Calculations on a neutral vacancy on the Hf sublattice (VHf) in hafnium zirconium titanium telluride (HfZrTiTe$_{6}$) (P3m1) (36-atom supercell) with r2SCAN+D3(BJ) yield a mean outward shift of the defect site's first shell of neighbours of -0.031 Å and a largest shift of a host atom of 0.063 Å.
With PBEsol, we obtain for a neutral Ir-on-Zn antisite (next to 4 Ir and 6 Zn) in SrIr4Zn8 (C2/m) (26-atom cell, from the pure elements) a formation energy of 0.73 eV.
Calculations on intermetallic W$_{3}$Ag (Pm-3m) with v2-sregTM yield a density of states within about 0.4 eV of the Fermi level of 0.579 states/eV per atom.
Calculations on a neutral Si vacancy in Y3CoAl3Si2 (P31m) (27-atom cell, from the pure elements) with PBEsol yield a formation energy of 2.38 eV.
Calculations on intermetallic Fe$_{2}$Co (P-3m1) with vdW-DF2 yield a magnetic moment of 2.27 μB per atom.
With BEEF-vdW, we obtain for the antifluorite Mg$_{2}$C(111) surface (15.7 Å thick film) an electron affinity of 2.56 eV.
With r2SCAN+rVV10, we obtain for a Ni atom occupying a Cu lattice site (NiCu) in intermetallic Au$_{5}$CuBi (P4/mmm) (1/4 substitution) a density of states within about 0.4 eV of the Fermi level of 0.392 states/eV per atom.
With HSE06, we obtain for a Bi atom occupying a Te lattice site (BiTe) in manganese telluride (MnTe) (I-4m2) (1/16 substitution) (remark: doubtful) a net spin moment of the cell of 1 μB.
Calculations on a neutral vacancy on the Se sublattice (VSe) in silver mercury selenide (Ag$_{2}$HgSe$_{2}$) (C2/m) (35-atom simulation cell, with respect to the elemental phases) with r2SCAN yield a formation energy of 1.53 eV.
With HSE06, we obtain for MgIr2 (P63/mmc) a density of states within about 0.4 eV of the Fermi level of 0.547 states/eV per atom.
With HISS, we obtain for platinum nickel selenide (Pt$_{3}$NiSe$_{8}$) (R-3m) a density of states within about 0.4 eV of the Fermi level of 0.071 states/eV per atom.
With HSE06, we obtain for the (001) face of lutetium vanadium oxide (LuVO$_{4}$) (P2/c) (7.6 Å thick film) an ionization energy of 8.44 eV.